Q: What does scalar-relativistic PBE0 give for a two-atom system of uncharged Mg and Rh in free space (pair energy minus the sum of the isolated-atom energies, lowest state found) (remark: not checked against measurements)?
A: The interaction energy (0.5 Å apart) is 1041.1 eV, the interaction energy (0.6 Å apart) is 587.4 eV, the interaction energy (0.7 Å apart) is 354.5 eV, the interaction energy (0.8 Å apart) is 222.1 eV, the interaction energy (0.9 Å apart) is 141.4 eV and the interaction energy (1 Å apart) is 89.67 eV.

Task: estimate the scalar-relativistic CCSD(T) result for an isolated pair of neutral Cd and Lu atoms (lowest electronic state found, relative to the separate atoms) (remark: not checked against measurements).
Answer: interaction energy (1.5 Å apart) 31.51 eV, interaction energy (1.6 Å apart) 21.74 eV, interaction energy (1.8 Å apart) 10.75 eV, interaction energy (2 Å apart) 5.306 eV, interaction energy (2.2 Å apart) 2.466 eV and interaction energy (2.4 Å apart) 0.964 eV

Q: What does scalar-relativistic Hartree-Fock give for a two-atom system of uncharged V and Sr in free space (pair energy minus the sum of the isolated-atom energies, lowest state found) (remark: not checked against measurements)?
A: The interaction energy (1.2 Å apart) is 58.71 eV, the interaction energy (1.3 Å apart) is 40.26 eV, the interaction energy (1.4 Å apart) is 28.06 eV, the interaction energy (1.5 Å apart) is 19.83 eV, the interaction energy (1.6 Å apart) is 14.20 eV and the interaction energy (1.8 Å apart) is 7.806 eV.

Q: What does scalar-relativistic PBE0 give for a two-atom system of uncharged Ca and Cu in free space (pair energy minus the sum of the isolated-atom energies, lowest state found) (remark: not checked against measurements)?
A: The interaction energy (0.2 Å apart) is 10782.6 eV, the interaction energy (0.25 Å apart) is 6599.9 eV, the interaction energy (0.3 Å apart) is 4236.1 eV, the interaction energy (0.35 Å apart) is 2859.1 eV, the interaction energy (0.4 Å apart) is 2023.2 eV and the interaction energy (0.45 Å apart) is 1480.4 eV.

Q: What does scalar-relativistic r²SCAN give for a two-atom system of uncharged Be and Hf in free space (pair energy minus the sum of the isolated-atom energies, lowest state found) (remark: not checked against measurements; lacks spin-orbit coupling, which matters here)?
A: The interaction energy (2.2 Å apart) is -0.873 eV.

Task: estimate the scalar-relativistic CCSD(T) result for an isolated pair of neutral Fe and W atoms (lowest electronic state found, relative to the separate atoms) (remark: not checked against measurements).
Answer: interaction energy (0.4 Å apart) 4707.7 eV, interaction energy (0.45 Å apart) 3270.9 eV, interaction energy (0.5 Å apart) 2337.5 eV, interaction energy (0.6 Å apart) 1256.8 eV, interaction energy (0.7 Å apart) 683.4 eV and interaction energy (0.8 Å apart) 376.7 eV

Task: estimate the scalar-relativistic r²SCAN result for a two-atom system of uncharged Y and Ru in free space (pair energy minus the sum of the isolated-atom energies, lowest state found) (remark: not checked against measurements).
Answer: interaction energy (0.3 Å apart) 10311.9 eV, interaction energy (0.35 Å apart) 6986.4 eV, interaction energy (0.4 Å apart) 4971.4 eV, interaction energy (0.45 Å apart) 3493.2 eV, interaction energy (0.5 Å apart) 2506.7 eV and interaction energy (0.6 Å apart) 1402.2 eV

Q: What does scalar-relativistic r²SCAN give for an isolated pair of neutral Sc and Nb atoms (lowest electronic state found, relative to the separate atoms) (remark: not checked against measurements)?
A: The interaction energy (2 Å apart) is -1.689 eV.

Task: estimate the scalar-relativistic ωB97M-V result for a two-atom system of uncharged Li and Ge in free space (pair energy minus the sum of the isolated-atom energies, lowest state found) (remark: not checked against measurements).
Answer: interaction energy (0.3 Å apart) 794.7 eV, interaction energy (0.35 Å apart) 552.4 eV, interaction energy (0.4 Å apart) 401.5 eV, interaction energy (0.45 Å apart) 300.4 eV, interaction energy (0.5 Å apart) 227.9 eV and interaction energy (0.6 Å apart) 132.9 eV

Task: estimate the scalar-relativistic PBE0 result for a two-atom system of uncharged Sn and Pt in free space (pair energy minus the sum of the isolated-atom energies, lowest state found) (remark: not checked against measurements).
Answer: interaction energy (0.9 Å apart) 492.3 eV and interaction energy (1 Å apart) 311.8 eV

Q: What does scalar-relativistic ωB97M-V give for an isolated pair of neutral Fe and Ga atoms (lowest electronic state found, relative to the separate atoms) (remark: not checked against measurements)?
A: The interaction energy (1.2 Å apart) is 37.76 eV, the interaction energy (1.3 Å apart) is 23.78 eV, the interaction energy (1.4 Å apart) is 15.06 eV, the interaction energy (1.5 Å apart) is 9.505 eV, the interaction energy (1.6 Å apart) is 5.805 eV and the interaction energy (1.8 Å apart) is 1.772 eV.

Q: What does scalar-relativistic CCSD(T) give for an isolated pair of neutral Al and Mo atoms (lowest electronic state found, relative to the separate atoms) (remark: not checked against measurements)?
A: The interaction energy (0.25 Å apart) is 6195.5 eV, the interaction energy (0.3 Å apart) is 4039.3 eV, the interaction energy (0.35 Å apart) is 2784.1 eV, the interaction energy (0.4 Å apart) is 2005.1 eV, the interaction energy (0.45 Å apart) is 1468.2 eV and the interaction energy (0.5 Å apart) is 1071.4 eV.

Task: estimate the scalar-relativistic r²SCAN result for an isolated pair of neutral Nb and Tc atoms (lowest electronic state found, relative to the separate atoms) (remark: not checked against measurements; r2SCAN's free Tc atom has a configuration that isn't the lowest in CCSD(T)).
Answer: interaction energy (1.6 Å apart) 0.298 eV, interaction energy (1.8 Å apart) -4.132 eV and interaction energy (2 Å apart) -4.687 eV

Task: estimate the scalar-relativistic Hartree-Fock result for a two-atom system of uncharged Ar and K in free space (pair energy minus the sum of the isolated-atom energies, lowest state found) (remark: not checked against measurements).
Answer: interaction energy (0.15 Å apart) 11839.6 eV, interaction energy (0.2 Å apart) 6807.1 eV, interaction energy (0.25 Å apart) 4366.7 eV, interaction energy (0.3 Å apart) 2982.4 eV, interaction energy (0.35 Å apart) 2053.1 eV and interaction energy (0.4 Å apart) 1461.8 eV

Q: What does scalar-relativistic PBE0 give for an isolated pair of neutral Al and Co atoms (lowest electronic state found, relative to the separate atoms) (remark: not checked against measurements)?
A: The interaction energy (1 Å apart) is 53.31 eV, the interaction energy (1.1 Å apart) is 32.79 eV, the interaction energy (1.2 Å apart) is 20.73 eV, the interaction energy (1.3 Å apart) is 13.23 eV, the interaction energy (1.4 Å apart) is 8.040 eV and the interaction energy (1.5 Å apart) is 4.647 eV.

Q: What does scalar-relativistic CCSD(T) give for a two-atom system of uncharged Sc and Hg in free space (pair energy minus the sum of the isolated-atom energies, lowest state found) (remark: not checked against measurements)?
A: The interaction energy (1.8 Å apart) is 8.991 eV, the interaction energy (2 Å apart) is 4.643 eV, the interaction energy (2.2 Å apart) is 2.254 eV, the interaction energy (2.4 Å apart) is 1.062 eV, the interaction energy (2.6 Å apart) is 0.446 eV and the interaction energy (2.8 Å apart) is 0.156 eV.

Task: estimate the scalar-relativistic LDA result for a two-atom system of uncharged He and Pb in free space (pair energy minus the sum of the isolated-atom energies, lowest state found) (remark: not checked against measurements; lacks spin-orbit coupling, which matters here).
Answer: interaction energy (0.6 Å apart) 167.9 eV, interaction energy (0.7 Å apart) 102.8 eV, interaction energy (0.8 Å apart) 65.01 eV, interaction energy (0.9 Å apart) 41.68 eV, interaction energy (1 Å apart) 26.89 eV and interaction energy (1.1 Å apart) 17.43 eV

Q: What does scalar-relativistic ωB97M-V give for a two-atom system of uncharged Si and Pt in free space (pair energy minus the sum of the isolated-atom energies, lowest state found) (remark: not checked against measurements)?
A: The interaction energy (0.25 Å apart) is 10163.9 eV, the interaction energy (0.3 Å apart) is 6501.8 eV, the interaction energy (0.35 Å apart) is 4370.5 eV, the interaction energy (0.4 Å apart) is 3042.4 eV, the interaction energy (0.45 Å apart) is 2161.8 eV and the interaction energy (0.5 Å apart) is 1562.1 eV.

Q: What does scalar-relativistic LDA give for a two-atom system of uncharged Si and V in free space (pair energy minus the sum of the isolated-atom energies, lowest state found) (remark: not checked against measurements)?
A: The interaction energy (1.6 Å apart) is 1.126 eV, the interaction energy (1.8 Å apart) is -1.780 eV and the interaction energy (2 Å apart) is -2.753 eV.

Q: What does scalar-relativistic PBE0 give for a two-atom system of uncharged P and Xe in free space (pair energy minus the sum of the isolated-atom energies, lowest state found) (remark: not checked against measurements)?
A: The interaction energy (0.6 Å apart) is 886.6 eV, the interaction energy (0.7 Å apart) is 539.3 eV, the interaction energy (0.8 Å apart) is 340.6 eV, the interaction energy (0.9 Å apart) is 226.7 eV, the interaction energy (1 Å apart) is 156.7 eV and the interaction energy (1.1 Å apart) is 109.6 eV.

Q: What does scalar-relativistic ωB97M-V give for a two-atom system of uncharged Ca and Sb in free space (pair energy minus the sum of the isolated-atom energies, lowest state found) (remark: not checked against measurements)?
A: The interaction energy (1.2 Å apart) is 81.26 eV, the interaction energy (1.3 Å apart) is 55.89 eV, the interaction energy (1.4 Å apart) is 38.12 eV, the interaction energy (1.5 Å apart) is 26.15 eV, the interaction energy (1.6 Å apart) is 18.08 eV and the interaction energy (1.8 Å apart) is 8.675 eV.

Task: estimate the scalar-relativistic LDA result for a two-atom system of uncharged Co and Ir in free space (pair energy minus the sum of the isolated-atom energies, lowest state found) (remark: not checked against measurements).
Answer: interaction energy (0.8 Å apart) 403.8 eV and interaction energy (0.9 Å apart) 232.5 eV

Q: What does scalar-relativistic LDA give for a two-atom system of uncharged Mg and Kr in free space (pair energy minus the sum of the isolated-atom energies, lowest state found) (remark: not checked against measurements)?
A: The interaction energy (0.2 Å apart) is 8244.0 eV, the interaction energy (0.25 Å apart) is 5167.4 eV, the interaction energy (0.3 Å apart) is 3377.6 eV, the interaction energy (0.35 Å apart) is 2296.8 eV, the interaction energy (0.4 Å apart) is 1625.4 eV and the interaction energy (0.45 Å apart) is 1193.1 eV.

Q: What does scalar-relativistic r²SCAN give for a two-atom system of uncharged La and Ir in free space (pair energy minus the sum of the isolated-atom energies, lowest state found) (remark: not checked against measurements; r2SCAN's free La atom has a configuration that isn't the lowest in ωB97M-V; lacks spin-orbit coupling, which matters here)?
A: The interaction energy (1.1 Å apart) is 194.2 eV, the interaction energy (1.2 Å apart) is 117.5 eV, the interaction energy (1.3 Å apart) is 70.04 eV, the interaction energy (1.4 Å apart) is 40.26 eV, the interaction energy (1.5 Å apart) is 21.45 eV and the interaction energy (1.6 Å apart) is 9.566 eV.